Calculations on V_Cu in thallium copper tantalum sulfide Tl₃Cu₃Ta₂S₈ (space group C2, #5) (4c (0.13, 0.25, 0.68)) with HSE06 yield a (1−/0) defect level above the top of the valence band of 0.07 eV and a (1−/0) defect level below the bottom of the conduction band of 2.55 eV.
With r²SCAN+rVV10 with HSE06 band edges, we obtain for Sn_In in indium aluminum antimonide InAl₂Sb₃ (space group Cc, #9) a (0/1+) defect level above the top of the valence band of 1.22 eV, a (0/1+) defect level below the bottom of the conduction band of 0.40 eV, a (1−/0) defect level above the top of the valence band of 1.43 eV and a (1−/0) defect level below the bottom of the conduction band of 0.19 eV.